First-principles data

Compound; Case; Functional; Remark; Infrared intensity (per cell, field normal to the surface) [km/mol]
α-cristobalite SiO2(101) with 4.9 single silanols per nm²; "band of the O-H stretch of weakly hydrogen-bonded OH bonded to Si (the higher in wavenumber of 2 such; 2 modes per cell) at the reacting site before the step O-H* + SiMe2(NMe2)2 → O-SiMe2(NMe2)* + HNMe2, 1.6 nm² cell"; DFT-PBEsol; not checked against measurements; 2.9